First-principles data

compound; system; functional; remark; ΔETS vs. neutral site + H2S(g) [eV]
regular C-C bond near the interface of SiO2 with the (0001) and (000-1) faces of 4H-SiC (model 4); 1.1 Å into the 4H-SiC from interface 1, the Si face, (0001), of 4H-SiC against SiO2, total charge 0, reaction: C-C + H2S → C-SH + H-C; r²SCAN+rVV10; "one path at one site in one model; an end point may not be fully relaxed; more than one step, with one saddle converged; not checked against measurements"; 4.00